{"formula": "bare, unpassivated (-111) surface of the monoclinic polymorph of ZrO2", "case": "Mo atom (bonded to O and 4 Cl, and to O of the surface) of intact adsorbed MoOCl4, adsorbed at an areal density of 0.75/nm²", "xc": "HSE06 ΔSCF on r2SCAN+rVV10 geometries", "remark": "not checked against measurements; partly dissociated, with a bond stretched by over 18%; less sure, as electrons probably drifted into a level that the hole pulls down; less sure for a transition metal in a compound", "Mo 3d5/2 core-level shift relative to Mo bonded to O and 4 Cl in gas-phase MoOCl4 [eV]": -2.18}
{"formula": "amorphous gallium zinc oxide with an atomic Ga:Zn ratio of 1:2", "case": "O atom (bonded to 2 Ga and 1 Zn; 3.48 Å from the defect) at interstitial H (charge +1; as a hydroxyl; nearest metals Zn at 2.4 Å, Zn at 2.5 Å, Zn at 2.6 Å, Zn at 3.2 Å and Zn at 3.2 Å)", "xc": "HSE06 on r2SCAN geometries", "remark": "such values missed their lab check; a learned potential made the glass", "¹⁷O quadrupole coupling constant (C_Q) [MHz]": 5.60}
{"formula": "the reaction Ti(C6H6)2* → Ti(C6H6)* + C6H6* on Si-terminated C54-TiSi2(111) precovered with 7.7 CH3 per nm²", "case": "1.82 nm² cell", "xc": "harmonic transition-state theory on RPBE//rev-vdW-DF2", "remark": "the surface itself rearranges; may be too fast, as any rise to the separated fragments isn't counted", "log10 of the reactive sticking coefficient at 300 °C, neglecting site blocking by the layer": -26.9}
{"formula": "cubic gallium arsenide", "case": "vacancy on the arsenic sublattice complexed with a silicon-for-arsenic substitution, charge +2, Cs symmetry, local vibrational mode: the 3rd highest of 3, mainly a stretch of Ga-Si", "xc": "HSE06 at r2SCAN's lattice", "ω_harm (64-site cell, 1 k-point) [cm^-1]": 348}
{"formula": "amorphous gallium zinc oxide with an atomic Ga:Zn ratio of 1:1", "case": "O atom (bonded to 2 Ga and 1 Zn; 3.16 Å from the defect) at interstitial H (charge +1; as a hydroxyl; nearest metals Ga at 2.4 Å, Zn at 2.4 Å, Ga at 2.7 Å, Ga at 2.7 Å and Zn at 2.9 Å)", "xc": "r2SCAN meta-GGA", "remark": "not checked against measurements; a learned potential made the glass; includes a lasting rearrangement of the glass; without the cell's charged background, about 0.2 eV higher per unit of positive charge; with the core hole its sign may differ", "ΔEB(O 1s, initial state) with respect to the pristine-film O average [eV]": 0.25, "initial-state oxygen 1s core-electron binding energy minus that of the same atom without the defect [eV]": 0.07}
{"formula": "4H-silicon carbide", "case": "magnesium-for-silicon substitution complexed with a carbon-on-silicon antisite defect, hk configuration on the Si sublattice, M = 2 μB (q = 0) and 1 μB (q = -1), metastable geometry in the -1 charge state", "xc": "HSE06 hybrid DFT", "remark": "the spin is unsure", "acceptor ionization energy (0/1-) [eV]": 0.74, "(0/1-) CTL below the CBM [eV]": 2.40}
{"formula": "Si-terminated IrSi(011) with one Si atom in the surface plane replaced by Rh", "case": "indexed with b < a < c", "xc": "rev-vdW-DF2", "remark": "this method missed its lab check on pure metals", "E_f(Rh_Si) with respect to solid Rh and Si [eV]": 2.26}
{"formula": "HfZrO4", "sg": "Pc", "case": "C on O's site next to Ga on Hf's site, polar orthorhombic phase, Hf and Zr in alternate (001) planes, charge 0, spin 1/2, on the O site with 2 Hf and 1 Zr at a mean 2.11 Å, about C1 symmetry, nucleus: Hf with 7 O at 2.09 to 2.29 Å, 3.06 Å from the atom with the most spin", "xc": "r2SCAN on HSE06 geometries", "remark": "this charge is never the stable one", "spin density integrated over the atom's Voronoi cell [electrons]": 0.008}
{"formula": "Ti(CH3)Cl2 on N/Ti-terminated TiN(100)", "xc": "rev-vdW-DF2", "d_Ti–Cl of the adsorbed species [Å]": 2.32}
{"formula": "InGaZnO4 (amorphous)", "case": "12 non-hydroxyl O atoms (those within 4 Å of the defect) at interstitial H (charge +1; as a hydroxyl; nearest metals Ga at 2.3 Å, In at 2.5 Å, Zn at 2.5 Å, In at 2.8 Å and In at 3.4 Å)", "xc": "r2SCAN meta-GGA", "remark": "not checked against measurements; a learned potential made the glass; includes a lasting rearrangement of the glass; without the cell's charged background, about 0.2 eV higher per unit of positive charge", "initial-state ⟨EB(defect) − EB(no defect)⟩ for the O 1s level of the same atoms [eV]": -0.15}
{"formula": "As-terminated In0.5Ga0.5As(001)/Al2O3 heterostructure", "case": "added F atom (bonded to 1 Al at 1.71 Å; 0.8 Å into the amorphous Al2O3 from the interface) at an As dangling bond (backed by one As, one Ga and one In) with added F (charge -1; spin moment 1 μB; 0.2 Å into the In0.5Ga0.5As from the interface) in a stack", "xc": "HSE06 hybrid DFT", "remark": "one small model of the interface; the alloy is an ordered stand-in; the passivant doesn't stay bonded at the defect; the defect has rebonded away from its first site", "ground-state IAO charge of F [e]": -0.60}
{"formula": "zinc blende gallium antimonide", "case": "copper-for-gallium substitution, q = -2, without phonon-carrier scattering", "xc": "PBEsol (partly with r2SCAN force constants) + T-matrix and Boltzmann transport", "remark": "the same calculation in r2SCAN missed its lab check on dopants that give free carriers; the defect's scattering is probably a little low; the host's gap nearly or wholly closes in this functional", "defect density required to reduce the lattice thermal conductivity by 10% at room temperature [cm^-3]": 4.4e+19, "defect density required to reduce the lattice thermal conductivity by 50% at room temperature [cm^-3]": 7e+20}
{"formula": "substrate-free film of 3 cation layers cut parallel to (001) from crystalline SnO2 of the α-PbO2 structure type (Pbcn)", "case": "indices defined for lattice constants 4.7, 5.7, 5.2 Å, nothing adsorbed", "xc": "HSE06 on r2SCAN+rVV10 geometries", "remark": "this method missed its lab check; the k-mesh can miss a band edge", "IE from the bulk valence band edge (two-face mean) [eV]": 9.24}
{"formula": "zinc blende gallium phosphide", "sg": "#216", "case": "magnesium-for-gallium substitution complexed with a cadmium-for-gallium substitution, lowest-energy configuration for each charge state", "xc": "HSE06 hybrid DFT", "remark": "not checked against measurements", "lowest eigenvalue of the elastic dipole tensor in charge state 0 (positive for lattice expansion) [eV]": -0.8, "intermediate eigenvalue of the elastic dipole tensor in charge state 0 (positive for lattice expansion) [eV]": 12.3, "largest eigenvalue of the defect force-dipole tensor at charge 0 (positive when the defect expands the lattice) [eV]": 14.2}
{"formula": "GeSi3", "sg": "P-4m2", "case": "Ce on Si's site, an ordered alloy, on the 2g site with 2 Si + 2 Ge neighbours at a mean 2.38 Å", "xc": "r2SCAN meta-GGA", "remark": "the spin is unsure", "number of unpaired electrons in the +1 charge state": 1, "number of unpaired electrons in the -1 charge state": 1, "Ce local moment for q = +1 (PAW sphere) [Bohr magnetons]": 0.91, "Ce local moment for q = -1 (PAW sphere) [Bohr magnetons]": 0.94}
{"formula": "α-alumina", "sg": "#167", "case": "magnesium-for-aluminum substitution complexed with a gallium-for-aluminum substitution, q = 0, S = 1/2, approximately C1 symmetry", "xc": "PBEsol on HSE06 geometries", "total net spin on aluminum atoms [electrons]": 0.00, "total net spin on gallium atoms [electrons]": 0.00, "total net spin on magnesium atoms [electrons]": 0.00, "total net spin on oxygen atoms [electrons]": 1.00}